Computed values

Q: What does PBEsol give for NiInF6 [R-3] (ferromagnetic (10-11) planes stacked antiferromagnetically)?
A: The density is 4.757 g/cm³ and the mean distance to the nearest neighbour is 1.890 Å.

Q: What does SCAN+rVV10 give for Ta3B4 [Immm] (biaxially strained by +1.2% in the (001) plane)?
A: The density of states within about 0.2 eV of the Fermi level is 0.262 states/eV per atom, the energy relative to the unstrained cell is 5.829 meV/atom and the mean in-plane stress, positive in tension is 7.451 GPa.